Task: estimate the MACE-MPA-0 (machine-learned potential) result for rhombohedral PtRu2 (R32).
Answer: ΔEf 0.06 eV per atom

Task: estimate the MACE-MPA-0 (machine-learned potential) result for tetragonal NbTe4 (P4/mcc).
Answer: ΔEf -0.39 eV per atom

Task: estimate the AM05 result for orthorhombic MoTaZr2Si4 (Pmm2) (remark: doubtful: it includes the strain energy of another functional's geometry).
Answer: ΔEf -0.47 eV per atom

Q: What does DFT (PBEsol) give for cubic Fe3Si (Pm-3n)?
A: The ΔEf is -0.31 eV per atom.
When Fe3Si (Fm-3m) is measured, the formation enthalpy is -94.1 kJ/mol (298 K).

Q: What does DFT (r2SCAN) give for In3BN4 (P3m1)?
A: The ΔEf is 0.10 eV per atom.

Task: estimate the BLYP result for rhombohedral AgZrTeSe (R3m) (remark: doubtful: it includes the strain energy of another functional's geometry).
Answer: ΔEf -0.56 eV per atom

Q: What does PW91 give for rhombohedral NbTaLi2O6 (R3) (remark: doubtful: it includes the strain energy of another functional's geometry)?
A: The ΔEf is -2.85 eV per atom.

Q: What does DFT (PBEsol) give for trigonal GaInPAs (P3m1)?
A: The ΔEf is -0.21 eV per atom.

Task: estimate the PET-MAD-S 1.6+D3(BJ) (machine-learned potential) result for tetragonal ZnCaRb2F6 (P4/mmm).
Answer: ΔEf -3.32 eV per atom

Q: What does DFT (PBEsol) give for rhombohedral InSc6N7 (R-3m)?
A: The ΔEf is -1.77 eV per atom.

Task: estimate the DFT (PBE) result for LiAlSbNbO6 (Pm) (remark: doubtful: it includes the strain energy of another functional's geometry).
Answer: ΔEf -2.25 eV per atom

Task: estimate the r2SCAN+rVV10 result for cubic ordered Ba0.5Sr0.5F2 (Fd-3m) (remark: doubtful: it includes the strain energy of another functional's geometry).
Answer: ΔEf -4.22 eV per atom

Task: estimate the DFT (PBE) result for monoclinic SnGeSiO6 (P2).
Answer: ΔEf -1.81 eV per atom

Task: estimate the DFT (PBE) result for Cd2HgF6 (C2/c) (remark: doubtful: it includes the strain energy of another functional's geometry).
Answer: ΔEf -1.90 eV per atom

Q: What does DFT (PBEsol) give for trigonal Hg2AsCl (P3m1)?
A: The ΔEf is -0.15 eV per atom.

Task: estimate the PET-OMat-S (machine-learned potential) result for cubic Cd3Sb2 (Pn-3m).
Answer: ΔEf 0.08 eV per atom
In experiments on Cd3Sb2 (phase not stated), the formation enthalpy is -0.035 eV/atom (298 K).

Q: What does DFT (r2SCAN) give for In2TeS (Fmmm)?
A: The ΔEf is -0.45 eV per atom.

Q: What does DFT (PBE) give for cubic TaPb2ScS6 (Fm-3m)?
A: The ΔEf is -0.80 eV per atom.

Q: What does r2SCAN+rVV10 give for monoclinic Ga3Se2S (Cm) (remark: doubtful: it includes the strain energy of another functional's geometry)?
A: The ΔEf is -0.71 eV per atom.

Task: estimate the PBE+U result for triclinic FeKGe3O8 (P-1).
Answer: ΔEf -2.07 eV per atom

Task: estimate the MACE-MPA-0 (machine-learned potential) result for monoclinic ordered PbGe0.5Si2.5 (Cm).
Answer: ΔEf 0.27 eV per atom

Q: What does DFT-LDA give for monoclinic MoSnSe4 (P21/m) (remark: doubtful: it includes the strain energy of another functional's geometry)?
A: The ΔEf is -0.36 eV per atom.

Q: What does DFT-LDA give for rhombohedral Mg3CdSSe3 (R3m)?
A: The ΔEf is -1.12 eV per atom.

Task: estimate the PET-OMat-S (machine-learned potential) result for monoclinic WCrNaS4 (P2/m).
Answer: ΔEf -0.70 eV per atom

Task: estimate the DFT (PBEsol) result for rhombohedral AlFeSc2O6 (R3).
Answer: ΔEf -2.87 eV per atom

Q: What does rev-vdW-DF2 give for tetragonal MoAs2 (I4/mmm)?
A: The ΔEf is 0.09 eV per atom.

Task: estimate the rev-vdW-DF2 result for hexagonal WTaSe4 (P-6m2).
Answer: ΔEf -0.67 eV per atom

Task: estimate the DFT (PBE) result for tetragonal Al3AsSb2 (P-4m2).
Answer: ΔEf -0.24 eV per atom

Task: estimate the DFT (r2SCAN) result for trigonal HfTaSi (P3212).
Answer: ΔEf -0.30 eV per atom

Q: What does DFT (PBEsol) give for hexagonal ordered Sn1.5Ge0.5C (P63mc)?
A: The ΔEf is 0.73 eV per atom.

Task: estimate the DFT (r2SCAN) result for rhombohedral InScO3 (R32).
Answer: ΔEf -2.81 eV per atom

Task: estimate the DFT-LDA result for BaSrCa2Sn2 (Pmn21) (remark: doubtful: it includes the strain energy of another functional's geometry).
Answer: ΔEf -0.81 eV per atom